At the r²SCAN level, CaPd6TiSe2S6 (R-3) shows a net spin moment of 0.00 μ_B/atom.
According to r2SCAN+rVV10, InHfSbS5 (Cm) has a calculated direct gap Eg^dir of 1.51 eV.
At the GGA-PBEsol level, TiTa2Fe4IrSn3 (I-4m2) shows a largest site-resolved magnetic moment of 0.97 μB, a saturation magnetization of 0.00 T, an absolute value of the spin polarization at EF of 0.00 % and a min(E_non-FM) − EFM of -21 meV per magnetic atom.
According to r2SCAN+U, Cu3VO5 (P4/nmm) has a net spin moment of 0.03 μ_B/atom.
According to r2SCAN+rVV10, BiMnO2F (Cm) has a bulk modulus B of 58 GPa.
According to r²SCAN, a (331) slab of full-Heusler Co2FeAl has a surface energy γ of 2.79 J/m^2.
At the r²SCAN level, ThFe4Si (P3m1) shows an average volume per atom of 15.4 Å³/atom.
At the GGA-PBEsol level, FeCoAl2 (P4/mmm) shows a net spin moment of 0.13 μ_B/atom.